clean α-Al2O3(0001), As atom (bonded to 3 H, and to Al of the surface) of intact adsorbed AsH3, at a coverage of 0.73/nm² by HSE06 ΔSCF on r2SCAN+rVV10 geometries (remark: its lab check passed, but had no case like this; its calibration, in a metal, may not carry over) => core-level As 3d5/2 binding energy (from the vacuum level of the adsorbate-free surface, calibrated to one measured line) 49.54 eV
(OH + H)/GaAs(110) (one Ga-OH bond per top Ga, one As-H bond per top As), surface As atom (bonded to H and 3 Ga; 1.6 Å below the surface's top heavy atom; one of 6 alike) by PBEsol ΔSCF on r2SCAN+rVV10 geometries (remark: its lab check passed, but had no case like this; the surface is metastable, as it has a lower form; its calibration, in a metal, may not carry over) => core-level As 3d5/2 binding energy (from the vacuum level, calibrated to one measured line) 46.31 eV
gaseous arsine (AsH3), As atom (bonded to 3 H), free molecule by PBEsol ΔSCF on r2SCAN+rVV10 geometries (remark: its lab check passed, but lacked some of these elements; its calibration, in a metal, may not carry over) => core-level As 3d5/2 binding energy (from the vacuum level, calibrated to one measured line) 48.90 eV
Ru(0001)-p(2×2)-O (θ = 1/4, hcp sites), As atom (bonded to 3 Ru of the surface) of reacted AsH3 (split into As (on Ru) and 3 × H (on Ru)), at a coverage of 0.99/nm² by RPBE ΔSCF on r2SCAN+rVV10 geometries (remark: its lab check passed, but had no case like this; its calibration, in a metal, may not carry over; other products may be lower) => core-level As 3d5/2 binding energy (from the Fermi level, calibrated to one measured line) 40.45 eV
clean Mo(110) surface, As atom (bonded to 3 H, and to Mo of the surface) of intact adsorbed AsH3, at a coverage of 0.89/nm² by PBEsol ΔSCF on r2SCAN+rVV10 geometries (remark: its lab check passed, but had no case like this; its calibration, in a metal, may not carry over; at best metastable, as a reacted form is lower) => core-level As 3d5/2 binding energy (from the Fermi level, calibrated to one measured line) 42.39 eV
clean Cu(111) surface, As atom (bonded to 3 H, and to Cu of the surface) of intact adsorbed AsH3, at a coverage of 1.14/nm² by r2SCAN ΔSCF on r2SCAN+rVV10 geometries (remark: its lab check passed, but had no case like this; its calibration, in a metal, may not carry over) => core-level As 3d5/2 binding energy (from the Fermi level, calibrated to one measured line) 42.73 eV